DFT-r2SCAN predicts that a Ga atom (bonded to 5 O; 2.93 Å from the defect) at interstitial H (charge -1; as H on metal; nearest metals Zn at 1.7 Å, Ga at 1.8 Å, Zn at 2.7 Å, Ga at 2.9 Å and Zn at 3.0 Å) in am-InGaZnO4 (remark: such values missed their lab check; a learned potential made the glass; usually not the lowest form at this charge) has a quadrupole coupling C_Q of ⁷¹Ga of 16.1 MHz and a field-gradient asymmetry η of 0.27.